Computed values

| Crystal | Symmetry | System | Functional | Remark | Result |
|---|---|---|---|---|---|
| molybdenum (Mo) | Im-3m | F randomly substituted for Mo, 12.0 defects per 100 lattice sites | PBEsol | the lattice partly rebuilt itself on relaxing | root mean square deviation (RMSD) of atomic positions from the lattice sites 0.42 Å; largest eigenvalue of the strain tensor relative to the volume-matched perfect crystal, in any cell, accurate to within 2 points 0.8 % |
| tungsten (W) | Im-3m | Ar randomly substituted for W, 6.0 defects per 100 lattice sites | PBEsol | - | root mean square deviation (RMSD) of atomic positions from the lattice sites 0.11 Å; largest eigenvalue of the strain tensor relative to the volume-matched perfect crystal, in any cell, accurate to within 2 points 0.4 % |
| IrAl | Pm-3m | randomly placed Cl atoms on Ir sites, 6.1 per 100 lattice sites, or 12% of the Ir sites | PBEsol | many defects may have changed form on relaxing; not fully relaxed | root mean square deviation (RMSD) of atomic positions from the lattice sites 0.24 Å; largest eigenvalue of the strain tensor relative to the volume-matched perfect crystal, in any cell, accurate to within 2 points 1.3 % |
| titanium aluminide (TiAl) | P4/mmm | randomly distributed C interstitials, 5.9 defects per 100 lattice sites | PBEsol | - | root mean square deviation (RMSD) of atomic positions from the lattice sites 0.06 Å; largest eigenvalue of the strain tensor relative to the volume-matched perfect crystal, in any cell, accurate to within 2 points 2.3 %; average interstitial–Al coordination number 2; average interstitial–Ti coordination number 4 |